Simulation summary

Within r2SCAN, the H-O pair (interstitial H and interstitial O) in Ru [P63/mmc] (96-site supercell, 4.86 Å apart, sharing no host neighbours, H beside 6 Ru, O beside 4 Ru) is found to have a change in the relaxation volume on pairing of -0.1 Å³, a largest displacement of a host atom of 0.38 Å, a Bader charge of H of -0.20 e, a shortest H-Ru distance of 1.91 Å, a Bader charge of O of -0.96 e and a shortest O-Ru distance of 1.88 Å.